Computed values

According to r²SCAN+U, BaSrCrO4 (space group P21/m) has an antiferromagnetic ordering temperature of 2.0 K, a MFA critical temperature T_c of 3.2 K and a Curie-Weiss temperature θ_CW of -0.38 K.
At the DFT (r2SCAN) level, Dy3WO6(BO3) (space group P6_3, no. 173) shows an electron effective mass of 2.60 m_0.